crystal & space group & method & volume [Å³/atom] \\
\hline
rhombohedral F6 I1 Na1 & R$\bar{3}$m & GGA-PBEsol & 17 \\
cubic Hf1 Mn1 Ni1 Rh1 & F$\bar{4}$3m & revTPSS & 15 \\